Simulation summary

Formula & Case & Method & Remark & Ga-Se bond length (4-coordinated Ga) [angstrom] & Closest Ga–S contact around 4-coordinate Ga [angstrom] & Longest Ga–S bond distance at the 4-coordinate Ga site [angstrom] & Closest Ga–S contact around 6-coordinate Ga [angstrom] & Longest Ga–S bond distance at the 6-coordinate Ga site [angstrom] & Closest Ga–Se contact around 6-coordinate Ga [angstrom] \\
\hline
an α-In2Se3-type monolayer of Ga2S2Se (S-Ga-Se-Ga-S from the bottom) & uniform polarization reversal at fixed lattice, at the transition state & r2SCAN+rVV10 & not checked against measurements & 2.31 & 2.32 & 2.36 & 2.32 & 2.38 & 2.36 \\